Computed values

Calculations on the band of the antisymmetric Si-O stretch of OH bonded to Si (mixed with the Si-O stretch of O bonded to Hf and Si; 2 modes per cell) at the reacting site before the step O-H* + (O)2Hf(NEtMe)2* → (O)3Hf(NEtMe)* + HNEtMe (earlier: Hf(NEtMe)4 binds at O-H and loses NEtMe as HNEtMe, then the grafted group loses NEtMe as HNEtMe to another O-H) on amorphous SiO2 with a surface OH density of 4.1 nm⁻² (cell covering 1.5 square nanometres) with rev-vdW-DF2 (remark: one small patch, and a learned potential made the glass) yield a d_avg of the bonds involved in the stretching mode of 1.620 Å.